Simulation summary

hydroxylated α-cristobalite SiO2(101) (single silanols, 4.9 OH/nm²), band of the bend of OH bonded to Si (mixed with the Si-O stretch of OH bonded to Si; motion of the slab's own bonds; the higher in wavenumber of 2 such; 2 modes per cell) at the reacting site before the step O-SiMe3* + HfCl4 → O-HfCl3* + SiMe3Cl (earlier: SiMe3(NMe2) binds at O-H and loses NMe2 as HNMe2), 1.6 nm² cell by DFT (PBEsol) (remark: not checked against measurements) → out-of-plane IR intensity per cell 11 km/mol
otherwise H-terminated Si(110), band of the bend of SiH bonded to Ge and two Si (2 modes per cell) beside the reacting site before the step PH3(g) → PH2* + H* (at two bonded surface atoms (bare Ge and bare Ge)), 1.3 nm² cell by r2SCAN+rVV10 (remark: not checked against measurements) → out-of-plane IR intensity per cell 1.8 km/mol
(0001) face of beta-Si3N4 carrying 6.0 NH2 sites and 6.0 NH sites per nm², band of the rock of NH2 bonded to Si (mixed with the antisymmetric Si-N stretch of NH bonded to two Si; 2 modes per cell) at the reacting site before the step N-H* + SiH3(NiPr2) → N-SiH3* + HNiPr2, 1.5 nm² cell by DFT (PBEsol) (remark: not checked against measurements; less sure, as it couples to atoms that were held; rough, from few k-points) → infrared intensity per cell, sum of the two in-plane polarizations 410 km/mol